Calculated properties

CrWN2 in Pmm2 (+1.6% biaxial strain in the (001) plane) was studied in MACE-MPA-0 (machine-learned potential), where its E_strain equals 9.864 meV per atom and its ⟨σ_∥⟩ (tension positive) equals 10.59 GPa. In3AlP4 (indium aluminum phosphide) in R-3m (+3% uniaxial strain along [0001]) was studied in LDA (VWN) (remark: doubtful), where its density of states within about 0.2 eV of the Fermi energy equals 0.511 states/eV per atom. Ru5Co3PtNi intermetallic in P4mm was studied in LDA, where its magnetization M equals 0.2 μB/atom. Within MN15-L, Au9In3Bi2Sb (gold indium bismuth antimonide) in R3 (at 2 GPa) is found to have a density of states within about 0.4 eV of the Fermi energy of 0.322 states/eV per atom. Within MS-PBEl, Mg2Fe3In in R-3m is found to have a ΔH_f of 0.1 eV/atom. Within MS-B86bl, Ca4Au4AlCd intermetallic in Pmmm is found to have a density of states within about 0.2 eV of the Fermi energy of 0.505 states/eV per atom. Within rVV10, C6H2F4O2 in P2_1/c (+1% biaxial strain in the (010) plane) is found to have a calculated E_g^dir of 2.701 eV. Within HSEsol, Au in Fm-3m (+0.75% biaxial strain in the (111) plane) is found to have a density of states within about 0.2 eV of the Fermi energy of 0.233 states/eV per atom and a Fermi-surface average of v_F of 16.47 10⁵ m/s.